DFT results

ZnCd6S4Se3 (R3m, #160), neutral Se-site vacancy (site 3 of 3), 42-atom cell by DFT-r2SCAN -> calculated widest gap near the Fermi level 1.230 eV, calculated gap between filled and empty levels 1.230 eV
Zr8N3O2 (C2/m), Hf substituting for Zr (next to 2 N and 2 O), 1 in 16 by WC -> density of states within about 0.4 eV of the Fermi level 0.524 states/eV per atom
SnCuNi4 (C2/m, #12), (110) slab, 13.0 Å film by vdW-DF (remark: doubtful: it includes the strain energy of another functional's geometry) -> surface energy 1.9 J/m²
CdSrAsI (R-3m, #166) by HSE12 -> calculated smallest direct gap 1.684 eV, hole mass (harmonic mean over directions) 0.340 m_e
Nb4SiC2 (Cmcm, #63), substitutional Sb on the Si site, 1 in 6 by r²SCAN+SOC -> density of states within about 0.4 eV of the Fermi level 0.411 states/eV per atom
GaHg2AgTe4 (I-42m, #121), substitutional Cd on the Hg site, 1 in 8 by DFT-HSE06 (remark: doubtful: it includes the strain energy of another functional's geometry) -> substitution energy -0.6 eV
LiGaO2 (I-42d), (110) surface, 9.5 Å film by r²SCAN+D3(BJ)-ATM -> ionization potential 6.5 eV
RuNb2Si2 (C2/m, #12), neutral Si-site vacancy, 30-atom cell, from the pure elements by DFT-r2SCAN -> formation energy 3.7 eV
Ti2Mo3 (R-3m), (11-20) surface, 6.6 Å film by DFT-r2SCAN -> density of states within about 0.2 eV of the Fermi level 1.078 states/eV per atom
cubic antiperovskite SnBa3O, substitutional H on the O site, 1 in 8 by DFT-r2SCAN -> lattice constant a 5.481 Å, mean distance from the doped site to its 6 nearest neighbours 2.870 Å, change in volume per atom 0.809 %
BaAg2GeSe2S2 (Fmm2) by DFT-r2SCAN -> hole mass (harmonic mean over directions) 0.496 m_e
Hg3Zn5FeSe9 (P31m), middle pair by PET-OMat-S (machine-learned potential) -> interaction energy of the pair (negative for attraction) 0.094 eV
InTi3 (Pmmn, #59), (100) slab, 11.8 Å film by DFT-r2SCAN -> density of states within about 0.2 eV of the Fermi level 1.080 states/eV per atom
Cd2PbSeTe2 (Cm, #8), (010) slab, 9.0 Å film by r²SCAN+SOC (remark: doubtful: it includes the strain energy of another functional's geometry) -> surface energy 0.2 J/m²
3R delafossite CuYO2, substitutional Rh on the Cu site, 14.3% Rh by DFT-PBEsol (remark: doubtful: differences from other cells or methods may come from unequal k-meshes, smearings or other settings) -> largest spin moment on one atom 1.222 μB
Hf2Ti3C2N3 (Imm2, #44), neutral C-site vacancy (next to 2 Hf and 4 Ti), 50-atom cell, from the pure elements by PET-OMat-S (machine-learned potential) -> formation energy 1.4 eV
AlGa4Sb5 (I-4, #82), (100) slab, 9.7 Å film by WC (remark: doubtful: it includes the strain energy of another functional's geometry) -> surface energy 0.7 J/m²
zinc monosulfide (P3m1, #156), substitutional Ta on the Zn site (site 2 of 8), 1 in 24 by DFT-PBEsol (remark: doubtful: the moment doesn't fit the electron count, so bands are partly filled on this k-mesh) -> calculated widest gap near the Fermi level 1.679 eV, calculated gap between filled and empty levels 0.000 eV [experiment: undoped ZnS (sphalerite, F-43m): band gap = 3.6 eV (at Γ)]
Ca2CuO3 (Immm), (100) surface, 6.5 Å film by HSEsol -> density of states within about 0.2 eV of the Fermi level 0.218 states/eV per atom
Bi2MgO4 (C2/m, #12), (010) slab, 6.7 Å film by HSEsol -> electron affinity 2.8 eV
AgRhTe4 (P2/m, #10), (100) slab, 20.5 Å film by MVS (remark: doubtful) -> work function 5.4 eV
Ir3V (Pm-3m, #221), substitutional Sn on the vanadium site, 1 in 8 by HSEsol -> density of states within about 0.4 eV of the Fermi level 0.344 states/eV per atom
IrMn3 (Pm-3m, #221), (111) slab, 4.1 Å film by MACE-MPA-0 (machine-learned potential) -> surface energy 2.0 J/m²
Ag5Sc4Mg (P4/mmm, #123) by PET-OMat-S (machine-learned potential) (remark: without LO-TO splitting) -> highest zone-center phonon frequency 212 cm⁻¹
CrAu8Ag2 (P-1), (001) surface, 7.6 Å film by HISS (remark: not the ground state) -> work function 4.7 eV
ZnNaK2F6 (I4/m, #87) by DFT-PBEsol -> lattice constant a 5.849 Å, lattice constant c 8.331 Å
Sc2GeTe (R3m, #160), substitutional Se on the Te site, 1 in 7 by DFT-HSE06 (remark: doubtful: it includes the strain energy of another functional's geometry) -> substitution energy -0.6 eV
PdPtRuTa (Pmmm, #47), neutral Pd-site vacancy, 32-atom cell, from the pure elements by r²SCAN+D3(BJ)-ATM -> formation energy 2.4 eV
AlCr4V (P4/mmm, #123), (101) slab, 5.5 Å film by DFT-PBEsol -> density of states within about 0.2 eV of the Fermi level 0.900 states/eV per atom, spin polarisation near the Fermi level 4.37 %, largest spin moment on one atom 0.471 μB
TiRh3 (Pm-3m), (111) surface, 8.8 Å film by DFT-r2SCAN -> calculated band gap 0.0 eV [experiment: bulk TiRh3 (Pm-3m): band gap = 0 eV (a metal, no gap)]
Sn2PbCs2Te4 (C2/m, #12), (010) slab, 4.4 Å film by HSE03 -> ionization potential 4.7 eV
TaMnCo2 (Fm-3m) by vdW-DF-C09 (remark: doubtful: it includes the strain energy of another functional's geometry) -> formation energy -0.1 eV per atom